compound & space group & case & method & calculated width of the largest electronic gap close to EF [eV] & calculated energy gap between occupied and unoccupied states [eV] \\
\hline
O4SiTi & P321 & Ag_Si, on 1 of 6 sublattice sites & DFT-PBEsol & 2.880 & 0.478 \\